Computed values

Q: What does r²SCAN+rVV10 give for a surface Mg atom (bonded to 5 O, and to O of the adsorbate; 0.2 Å above the adsorbate-free surface's top heavy atom; one of 2 alike) beside intact adsorbed HCOOH on bare MgO(100) (coverage 0.71 per nm²) (remark: at best metastable, as a reacted form is lower)?
A: The shortest bond length Mg-O is 2.02 Å, the longest bond length Mg-O is 2.34 Å and the bond length Mg-O (to the adsorbate) is 2.03 Å.